DFT results

3C-SiC (F-43m), Y on C's site, charge +3, Y relaxed off the site; HSE06 (partly with r²SCAN force constants) + T-matrix (remark: not checked against measurements; the defect's scattering is probably a little low; a weak resonance can come from the cell's size; from a small supercell, whose images affect the defect strongly); phonon-scattering resonance frequency f_res: 2.4 THz